Computed values

PBEsol on HSE06 geometries run on monoclinic hafnium(IV) oxide [P2_1/c], Nb_{Hf}–Si_{Hf}, charge -1, spin 1, about C1 symmetry, nucleus: Hf with 7 O at 2.04 to 2.27 Å, 3.3 Å from the atom with the most spin (remark: hardly checked against measurements for such a metal; the isotropic part lacks core polarization) finished: ¹⁷⁷Hf Fermi contact hyperfine interaction = 4.32 MHz, ¹⁷⁷Hf anisotropic hyperfine parameter b (A∥ = a + 2b) = -0.18 MHz